Relaxed structures from a DFT study of the reaction SiH3CH3* → CH3* + SiH3* on Si-terminated TaSi2(10-12) precovered with 7.9 CH3 per nm²

They can include metastable forms and reference structures, such as a clean host or a free molecule. Learned potentials proposed many of the starting structures, and made any amorphous part.

A slab (C12H36Si60Ta27), relaxed in rev-vdW-DF2 with the first 45 atoms held:
135
Lattice="14.3049 0 0 -4.6427 10.6756 0 0 0 27.5" pbc="T T F"
Si 10.787 1.638 6
Si 6.519 2.264 6.038
Si -0.298 5.197 6
Si 9.74 5.822 6.038
Si 2.923 8.755 6
Si -1.344 9.381 6.038
Si 13.721 0.529 6.488
Si 2.636 4.087 6.488
Si 5.857 7.646 6.488
Ta 8.317 0.564 6.88
Si 4.068 1.101 6.86
Ta 11.538 4.123 6.88
Si 7.289 4.66 6.86
Ta 0.454 7.681 6.88
Si 10.509 8.218 6.86
Ta 0.257 3.004 7.31
Ta 3.478 6.563 7.31
Ta 6.698 10.121 7.31
Ta 1.67 0.107 7.74
Ta 4.891 3.665 7.74
Ta 8.112 7.224 7.74
Si 9.069 3.049 7.759
Si -2.015 6.607 7.759
Si 1.205 10.166 7.759
Si 12.182 1.921 8.132
Si 1.098 5.48 8.132
Si 4.319 9.038 8.132
Si 6.761 2.045 8.581
Si 2.493 2.671 8.62
Si 9.981 5.604 8.581
Si 5.714 6.229 8.62
Si -1.103 9.162 8.581
Si 8.935 9.788 8.62
Si 9.695 0.936 9.069
Si -1.389 4.494 9.069
Si 1.831 8.053 9.069
Si 0.042 1.508 9.442
Si 3.263 5.067 9.442
Si 6.483 8.625 9.442
Ta 4.291 0.971 9.461
Ta 7.512 4.53 9.461
Ta 10.733 8.088 9.461
Ta 10.536 3.411 9.891
Ta -0.548 6.97 9.891
Ta 2.672 10.528 9.891
Si 5.054 3.47 10.296
Ta 0.881 4.092 10.32
Si 8.311 7.035 10.338
Ta 4.074 7.631 10.257
Si -2.829 10.544 10.307
Ta 11.97 0.522 10.366
Si 8.177 2.335 10.675
Si 11.402 5.89 10.686
Si 0.328 9.414 10.685
Si 4.899 10.221 11.135
Si 5.893 6.013 11.204
Si 1.68 6.666 11.152
Si 2.691 2.495 11.279
Si 12.782 3.081 11.272
Si 9.096 9.567 11.466
Si 5.69 1.405 11.715
Si 8.839 4.921 11.748
Ta 3.498 4.996 11.944
Si -2.235 8.474 11.899
Ta 0.339 1.414 11.968
Ta 6.629 8.523 11.959
Si 10.341 1.893 12.136
Si -0.745 5.543 12.185
Si 2.52 9.034 12.204
Ta 3.356 0.254 12.289
Ta 6.547 3.805 12.342
Ta 9.763 7.266 12.543
Ta 7.951 0.895 12.782
Ta 11.09 4.463 12.76
Si 4.3 7.438 12.826
Si 1.141 4.161 12.942
Ta 0.129 8.055 12.922
Si 11.934 0.161 13.126
Si 4.196 2.817 13.234
Si 7.3 6.336 13.16
Si -3.568 10.001 13.336
Si 0.971 10.429 13.521
Si 8.931 3.228 13.611
Si 4.924 9.7 13.712
Si 2.119 6.447 13.752
Si -2.188 6.706 13.779
H 11.742 2.708 14.182
Si -0.057 2.555 14.29
H -1.756 4.365 14.41
H 6.243 4.284 14.475
C 12.528 3.29 14.706
C 6.619 5.339 14.656
C 9.291 7.402 14.82
H 7.601 0.985 14.871
C 12.214 0.237 15.035
C 6.556 0.539 14.998
H 8.41 8.032 15.027
C 3.886 2.641 15.124
H 5.737 5.854 15.071
H 9.087 6.406 15.244
C 0.288 8.228 15.239
C -3.18 9.936 15.202
H 13.185 0.629 15.346
H 2.067 0.147 15.436
H 2.988 3.215 15.371
H 7.398 5.219 15.424
H 10.108 7.802 15.427
H 7.503 9.875 15.391
H 11.416 0.821 15.517
H 5.987 1.356 15.452
H 3.757 1.608 15.474
H -2.588 9.048 15.452
H 3.406 5.41 15.636
C 2.518 6.056 15.584
H 1.245 8.616 15.617
H -0.497 8.905 15.615
C 4.885 9.238 15.581
H 4.727 3.092 15.674
C -2.143 6.396 15.683
H 0.15 7.264 15.74
H 2.085 10.427 15.745
H 12.269 3.293 15.776
H 5.656 8.494 15.834
H 3.901 8.803 15.816
H -4.077 9.953 15.837
H -1.25 5.8 15.923
H 11.269 5.821 15.967
C 0.618 2.443 16.077
H 1.677 5.54 16.072
H 1.587 1.959 16.206
H 2.721 6.975 16.153
H 5.023 10.126 16.215
H -2.099 7.305 16.297
H 0.683 3.465 16.485
H -0.117 1.902 16.694
